DFT results

| Compound | Case | Theory | Remark | Result |
|---|---|---|---|---|
| near-interface Ga vacancy, SiO2 on the polar faces of GaN | 3.3 Å inside GaN from interface 1, SiO2/GaN on the (0001) Ga face | HISS | one site in one model; a metastable level in HSE06; the defect moves or rebonds away from this site; a broken-symmetry spin state; the same calculation in HSE06 missed its lab check | transition level above valence band of GaN (+2/+1) 0.78 eV |
| a Si dangling bond (backed by three N) with Sb in place of the Si near the interface of Si3N4 on the polar faces of GaN | 1.0 Å into the amorphous Si3N4 from interface 2, the N face, (000-1), of GaN against Si3N4 | hybrid DFT (HSE06) | one site in one model; one charge is only metastable; this method missed its lab check | transition level above valence band of GaN (0/-1) 4.22 eV |
| interstitial O atom near the interface of Al2SiO5 with GaN(0001) | 5.4 Å into the GaN from interface 2, the N face, (000-1), of GaN against Al2SiO5, bonded to 4 Ga at charge +2, bonded to 3 Ga at charge -2 | DFT (r2SCAN) | one site in one model; the same calculation in HSE06 missed its lab check | transition level above valence band of GaN (0/-2) 2.19 eV |
| near-interface V_Ga at Al2O3/GaN(0001) | 0.8 Å inside GaN from interface 1, Al2O3/GaN on the (0001) Ga face | HISS | one site in one model; a metastable level in HSE06; the defect moves or rebonds away from this site; includes a wider rearrangement of the stack; the same calculation in HSE06 missed its lab check | transition level above valence band of GaN (+2/+1) 2.17 eV |